ordered Hf₀.₂₅Zr₀.₇₅O₂ (space group Pmm2, no. 25), under +2.25% shear between [100] and [010] by PBEsol -> electron effective mass 0.80 m0
Ga2Ge4O11 (space group P-1) by r²SCAN+D3(BJ) -> electron effective mass 0.38 m0
Ga2SiO5 (space group Pnnm), +1% biaxial strain in the (010) plane by r²SCAN+D3(BJ) -> electron effective mass 0.36 m0
InGa3O6 (space group Cm), +1.5% biaxial strain in the (001) plane by PBE -> electron effective mass 0.20 m0
ScCu3Se3 (space group R-3), at 5 GPa by PBEsol -> electron effective mass 0.82 m0
MgSnZn2O4 (space group P-42m), +0.8% uniaxial strain along [001] by mBJ -> electron effective mass 0.61 m0
ordered Zr₀.₈Ti₀.₂O₂ (space group Immm, no. 71) by PBEsol (remark: doubtful) -> electron effective mass 1.83 m0
Ba₂YInSe₅ (space group Cmc2₁, no. 36), +1% equibiaxial strain in (001) by LDA -> electron effective mass 0.20 m0
barium diselenide (space group I4/mmm, no. 139) by PBE+D3 -> electron effective mass 0.76 m0
SiMoN₂Cl₄ (space group Amm2, no. 38) by GLLB-SC -> electron effective mass 1.52 m0
ScBN₂ (space group P3m1, no. 156) by PBE (remark: doubtful) -> electron effective mass 0.94 m0
Ga₃ScAl₂N₆ (space group P31m, no. 157) by PBE -> electron effective mass 0.24 m0
lithium metasilicate (space group Cmc2₁, no. 36), -1.2% equibiaxial strain in (001) by r2SCAN -> electron effective mass 0.57 m0
B1 sodium bromide by WC -> electron effective mass 0.31 m0
ordered Cd₀.₅Zn₀.₅SiS₃ (space group R3, no. 146) by GLLB-SC -> electron effective mass 0.64 m0
Na₂ZnBr₄ (space group Pnma, no. 62) by PBEsol -> electron effective mass 0.35 m0
NaLiB2F8 (space group Amm2), +1% biaxial strain in the (010) plane by PBEsol -> electron effective mass 0.67 m0
Si5Ge7 (space group C2) by r2SCAN -> electron effective mass 0.18 m0
Ga₅Cl₉ (space group R-3c, no. 167), under an applied pressure of 6 GPa by PBEsol -> electron effective mass 0.46 m0
KMoIn2F6 (space group Fm-3m) by PBE -> electron effective mass 0.52 m0
rutile MgF2 (space group P42/mnm) by PBEsol -> electron effective mass 0.53 m0
ordered Sr₀.₅Ca₀.₅TiO₃ (space group P4mm, no. 99), +2.4% equibiaxial strain in (001) by PBEsol -> electron effective mass 0.58 m0
hafnium silicate (space group I-4m2, no. 119) by mBJ (remark: doubtful) -> electron effective mass 1.35 m0
CdZn3O4 (space group C2/m) by LDA -> electron effective mass 0.18 m0